Computed values

HSE06 run on wurtzite BeO, N_i defect, charge state -1 finished: distance from N to Be (the 4th nearest Be) = 2.04 Å, stretching force constant between N and Be (the 4th nearest Be) = -0.3 eV/Å²